First-principles data

## Li2BeO2 in I-42d
DFT-r2SCAN results
density: 2.36 g/cm³
cohesive energy: 4.92 eV/atom